According to ωB97X-D3(BJ), the gas-phase protolysis WO(NH2)F3 + NH3 → WO(NH2)2F2 + HF has a distance between the newly bonded W and N atoms in the first product of 1.92 Å, a MBO(W–N) for the new bond in the first product of 1.26, a first product's Hirshfeld charge on tungsten of 0.84 e, a newly formed H–F bond distance in product 2 of 0.93 Å and a Mayer bond order of the second product's new hydrogen–fluorine bond of 0.97.
At the ωB97X-D3(BJ) level, the gas-phase reaction WF6 + Si(NH2)(OSiH3)3 → W(NH2)F5 + SiF(OSiH3)3 (second reactant: a molecular model of an amino group on oxide; surface modeled: silicon oxynitride) shows a distance between the newly bonded W and N atoms in the first product of 1.93 Å, a MBO(W–N) for the new bond in the first product of 1.35, a first product's Hirshfeld charge on tungsten of 0.92 e, a newly formed Si–F bond distance in product 2 of 1.58 Å, a Mayer bond order of the second product's new silicon–fluorine bond of 1.22 and a Hirshfeld (stockholder) charge on the reaction-centre Si of the second product of 0.63 e.